DFT results

r²SCAN run on hexagonal Ti4InN3 [P63/mmc, hexagonal] finished: energy of formation = -1.62 eV/atom
PET-OMat-S (machine-learned potential) run on LiMgPdSn [P4222] finished: energy of formation = -0.52 eV/atom